Calculated properties

gas-phase reaction SeMe(tBu) → SeMe + tBu
functional: a collision-limit estimate on r2SCAN-D4//PBE0-D3(BJ)
remark: not checked against measurements
log10 of the upper limit to the high-pressure-limit rate constant (s⁻¹) at 200 °C: -4.6
log10 of the upper limit to the high-pressure-limit rate constant (s⁻¹) at 300 °C: -0.4
log10 of the upper limit to the high-pressure-limit rate constant (s⁻¹) at 400 °C: 2.5

the gas-phase reaction In(Me-amd) → In + Me-amd, Me-amd: N,N'-dimethylacetamidinato
functional: a collision-limit estimate on CCSD(T)//PBE0-D3(BJ)
remark: not checked against measurements; spin-orbit coupling is treated only roughly; the program warned about an electronic state
log10 of the upper limit to the high-pressure-limit rate constant (s⁻¹) at 200 °C: -20.6
log10 of the upper limit to the high-pressure-limit rate constant (s⁻¹) at 300 °C: -14.2
log10 of the upper limit to the high-pressure-limit rate constant (s⁻¹) at 400 °C: -9.7

gas-phase reaction [ZnCl(NMe2)]2 → 2 ZnCl(NMe2)
functional: a collision-limit estimate on CCSD(T)//PBE0-D3(BJ)
remark: not checked against measurements
log10 of the upper limit to the high-pressure-limit rate constant (s⁻¹) at 200 °C: -1.7
log10 of the upper limit to the high-pressure-limit rate constant (s⁻¹) at 300 °C: 2.0
log10 of the upper limit to the high-pressure-limit rate constant (s⁻¹) at 400 °C: 4.6

the gas-phase reaction Mo(NtBu)2(NH2)2 → Mo(NtBu)2(NH2) + NH2
functional: a collision-limit estimate on PBE0-D3(BJ)
remark: not checked against measurements
log10 of the upper limit to the high-pressure-limit rate constant (s⁻¹) at 200 °C: -19.6
log10 of the upper limit to the high-pressure-limit rate constant (s⁻¹) at 300 °C: -12.9
log10 of the upper limit to the high-pressure-limit rate constant (s⁻¹) at 400 °C: -8.3

gas-phase reaction CoCp(CO)(PF3) → CoCp(PF3) + CO
functional: a collision-limit estimate on ωB97M(2)//PBE0-D3(BJ)
remark: not checked against measurements; far from the other functionals
log10 of the upper limit to the high-pressure-limit rate constant (s⁻¹) at 200 °C: -15.7
log10 of the upper limit to the high-pressure-limit rate constant (s⁻¹) at 300 °C: -9.7
log10 of the upper limit to the high-pressure-limit rate constant (s⁻¹) at 400 °C: -5.5

the gas-phase reaction GeMe3(OH) → GeMe2(OH) + Me
functional: a collision-limit estimate on ωB97M-V//PBE0-D3(BJ)
remark: not checked against measurements
log10 of the upper limit to the high-pressure-limit rate constant (s⁻¹) at 200 °C: -18.2
log10 of the upper limit to the high-pressure-limit rate constant (s⁻¹) at 300 °C: -11.8
log10 of the upper limit to the high-pressure-limit rate constant (s⁻¹) at 400 °C: -7.3

the gas-phase reaction W(CF3)Cl5 → WCl5 + CF3
functional: a collision-limit estimate on ωB97M(2)//PBE0-D3(BJ)
remark: not checked against measurements; spin-orbit coupling is treated only roughly
log10 of the upper limit to the high-pressure-limit rate constant (s⁻¹) at 200 °C: 8.9
log10 of the upper limit to the high-pressure-limit rate constant (s⁻¹) at 300 °C: 10.6
log10 of the upper limit to the high-pressure-limit rate constant (s⁻¹) at 400 °C: 11.8

gas-phase reaction InCl3(NH3) → InCl3 + NH3
functional: a collision-limit estimate on r2SCAN-D4//PBE0-D3(BJ)
remark: not checked against measurements
log10 of the upper limit to the high-pressure-limit rate constant (s⁻¹) at 200 °C: 3.6
log10 of the upper limit to the high-pressure-limit rate constant (s⁻¹) at 300 °C: 5.9
log10 of the upper limit to the high-pressure-limit rate constant (s⁻¹) at 400 °C: 7.6

gas-phase reaction RuO3 → RuO2 + O
functional: a collision-limit estimate on PBE0-D3(BJ)
remark: not checked against measurements
log10 of the upper limit to the high-pressure-limit rate constant (s⁻¹) at 200 °C: -27.3
log10 of the upper limit to the high-pressure-limit rate constant (s⁻¹) at 300 °C: -19.5
log10 of the upper limit to the high-pressure-limit rate constant (s⁻¹) at 400 °C: -14.0

the gas-phase reaction MgCl → Mg + Cl
functional: a collision-limit estimate on r2SCAN-D4//PBE0-D3(BJ)
remark: not checked against measurements
log10 of the upper limit to the high-pressure-limit rate constant (s⁻¹) at 200 °C: -23.9
log10 of the upper limit to the high-pressure-limit rate constant (s⁻¹) at 300 °C: -17.2
log10 of the upper limit to the high-pressure-limit rate constant (s⁻¹) at 400 °C: -12.6

gas-phase reaction GeMe4 → GeMe3 + Me
functional: a collision-limit estimate on ωB97M-V//PBE0-D3(BJ)
remark: not checked against measurements
log10 of the upper limit to the high-pressure-limit rate constant (s⁻¹) at 200 °C: -18.2
log10 of the upper limit to the high-pressure-limit rate constant (s⁻¹) at 300 °C: -11.7
log10 of the upper limit to the high-pressure-limit rate constant (s⁻¹) at 400 °C: -7.2

gas-phase reaction GeHBr3 → GeBr3 + H
functional: a collision-limit estimate on ωB97M(2)//PBE0-D3(BJ)
remark: not checked against measurements
log10 of the upper limit to the high-pressure-limit rate constant (s⁻¹) at 200 °C: -18.3
log10 of the upper limit to the high-pressure-limit rate constant (s⁻¹) at 300 °C: -12.2
log10 of the upper limit to the high-pressure-limit rate constant (s⁻¹) at 400 °C: -7.9

the gas-phase reaction Sn(MeCp)2 → Sn(MeCp) + MeCp
functional: a collision-limit estimate on r2SCAN-D4//PBE0-D3(BJ)
remark: not checked against measurements
log10 of the upper limit to the high-pressure-limit rate constant (s⁻¹) at 200 °C: -6.1
log10 of the upper limit to the high-pressure-limit rate constant (s⁻¹) at 300 °C: -1.4
log10 of the upper limit to the high-pressure-limit rate constant (s⁻¹) at 400 °C: 1.8

gas-phase reaction GaCl2(NEt2) → GaCl2 + NEt2
functional: a collision-limit estimate on ωB97M-V//PBE0-D3(BJ)
remark: not checked against measurements
log10 of the upper limit to the high-pressure-limit rate constant (s⁻¹) at 200 °C: -13.6
log10 of the upper limit to the high-pressure-limit rate constant (s⁻¹) at 300 °C: -7.8
log10 of the upper limit to the high-pressure-limit rate constant (s⁻¹) at 400 °C: -3.7

gas-phase reaction MgBr2 → MgBr + Br
functional: a collision-limit estimate on PBE0-D3(BJ)
remark: not checked against measurements
log10 of the upper limit to the high-pressure-limit rate constant (s⁻¹) at 200 °C: -26.2
log10 of the upper limit to the high-pressure-limit rate constant (s⁻¹) at 300 °C: -18.8
log10 of the upper limit to the high-pressure-limit rate constant (s⁻¹) at 400 °C: -13.5

gas-phase reaction PCl2(OtBu) → PCl2 + OtBu
functional: a collision-limit estimate on r2SCAN-D4//PBE0-D3(BJ)
remark: not checked against measurements
log10 of the upper limit to the high-pressure-limit rate constant (s⁻¹) at 200 °C: -17.0
log10 of the upper limit to the high-pressure-limit rate constant (s⁻¹) at 300 °C: -10.6
log10 of the upper limit to the high-pressure-limit rate constant (s⁻¹) at 400 °C: -6.1

gas-phase reaction Fe(hfac)3 → Fe(hfac)2 + hfac, hfac: hexafluoroacetylacetonato
functional: a collision-limit estimate on PBE0-D3(BJ)
remark: not checked against measurements; a ground state's spin is unsure
log10 of the upper limit to the high-pressure-limit rate constant (s⁻¹) at 200 °C: -3.0
log10 of the upper limit to the high-pressure-limit rate constant (s⁻¹) at 300 °C: 1.2
log10 of the upper limit to the high-pressure-limit rate constant (s⁻¹) at 400 °C: 4.2

gas-phase reaction GeH3(OtBu) → GeH3 + OtBu
functional: a collision-limit estimate on ωB97M(2)//PBE0-D3(BJ)
remark: not checked against measurements
log10 of the upper limit to the high-pressure-limit rate constant (s⁻¹) at 200 °C: -22.4
log10 of the upper limit to the high-pressure-limit rate constant (s⁻¹) at 300 °C: -15.3
log10 of the upper limit to the high-pressure-limit rate constant (s⁻¹) at 400 °C: -10.3

gas-phase reaction [Ti(CF3)4]2 → 2 Ti(CF3)4
functional: a collision-limit estimate on PBE0-D3(BJ)
remark: not checked against measurements; the functionals disagree widely; a species has a lower, rearranged form
log10 of the upper limit to the high-pressure-limit rate constant (s⁻¹) at 200 °C: 11.3

the gas-phase reaction AgMe → Ag + Me
functional: a collision-limit estimate on ωB97M-V//PBE0-D3(BJ)
remark: not checked against measurements; may be wrong, to judge by measurements
log10 of the upper limit to the high-pressure-limit rate constant (s⁻¹) at 200 °C: -4.6
log10 of the upper limit to the high-pressure-limit rate constant (s⁻¹) at 300 °C: -1.0
log10 of the upper limit to the high-pressure-limit rate constant (s⁻¹) at 400 °C: 1.5

gas-phase reaction [Cd(NMe2)2]2 → 2 Cd(NMe2)2
functional: a collision-limit estimate on PBE0-D3(BJ)
remark: not checked against measurements
log10 of the upper limit to the high-pressure-limit rate constant (s⁻¹) at 200 °C: 5.4
log10 of the upper limit to the high-pressure-limit rate constant (s⁻¹) at 300 °C: 7.9
log10 of the upper limit to the high-pressure-limit rate constant (s⁻¹) at 400 °C: 9.6

gas-phase reaction [Mg(iBu)2]2 → 2 Mg(iBu)2
functional: a collision-limit estimate on ωB97M-V//PBE0-D3(BJ)
remark: not checked against measurements
log10 of the upper limit to the high-pressure-limit rate constant (s⁻¹) at 200 °C: 8.2
log10 of the upper limit to the high-pressure-limit rate constant (s⁻¹) at 300 °C: 10.2
log10 of the upper limit to the high-pressure-limit rate constant (s⁻¹) at 400 °C: 11.6

gas-phase reaction TaCl2(NH2)3 → TaCl(NH2)3 + Cl
functional: a collision-limit estimate on r2SCAN-D4//PBE0-D3(BJ)
remark: not checked against measurements
log10 of the upper limit to the high-pressure-limit rate constant (s⁻¹) at 200 °C: -28.8
log10 of the upper limit to the high-pressure-limit rate constant (s⁻¹) at 300 °C: -20.7
log10 of the upper limit to the high-pressure-limit rate constant (s⁻¹) at 400 °C: -15.0

gas-phase reaction AsCl3 → AsCl2 + Cl
functional: a collision-limit estimate on CCSD(T)//PBE0-D3(BJ)
remark: not checked against measurements
log10 of the upper limit to the high-pressure-limit rate constant (s⁻¹) at 200 °C: -15.7
log10 of the upper limit to the high-pressure-limit rate constant (s⁻¹) at 300 °C: -10.0
log10 of the upper limit to the high-pressure-limit rate constant (s⁻¹) at 400 °C: -6.0